| crystal | symmetry | system | method | result |
|---|---|---|---|---|
| SnTiTe4 | P3m1, trigonal | - | HSE12+SOC | electronic density of states near the Fermi level (within about 0.2 eV) 0.189 states/eV per atom |
| Rh2LaSi2N | I4/mmm, tetragonal | +4.5% biaxial strain in the (100) plane | r2SCAN+SOC | electronic density of states near the Fermi level (within about 0.2 eV) 0.417 states/eV per atom; energy relative to the unstrained structure 52.69 meV/atom; ⟨σ∥⟩ (tension positive) 11.02 GPa |
| Ru2N | R-3m, rhombohedral | at 8 GPa | PBEsol+SOC | electronic density of states near the Fermi level (within about 0.2 eV) 1.022 states/eV per atom; Fermi-surface average of vF 4.396 10⁵ m/s |
| AgPd2Mg | P4/mmm, tetragonal | - | r2SCAN+rVV10 | electronic density of states near the Fermi level (within about 0.2 eV) 0.227 states/eV per atom; Fermi-surface average of vF 9.672 10⁵ m/s |
| InPt2Al | Pmm2, orthorhombic | - | BEEF-vdW | electronic density of states near the Fermi level (within about 0.2 eV) 0.354 states/eV per atom; Fermi-surface average of vF 7.625 10⁵ m/s |
| Ga2PN | P4/mmm, tetragonal | -1.2% biaxial strain in the (001) plane | LAK | electronic density of states near the Fermi level (within about 0.2 eV) 0.360 states/eV per atom; Fermi-surface average of vF 5.264 10⁵ m/s; energy relative to the unstrained structure 3.498 meV/atom; ⟨σ∥⟩ (tension positive) -3.675 GPa |
| RuRh2Ag | P3m1 | - | TASK | electronic density of states near the Fermi level (within about 0.2 eV) 1.272 states/eV per atom; Fermi-surface average of vF 3.197 10⁵ m/s |
| Ga | Cmcm | - | rVV10 | electronic density of states near the Fermi level (within about 0.2 eV) 0.421 states/eV per atom; Fermi-surface average of vF 12.54 10⁵ m/s |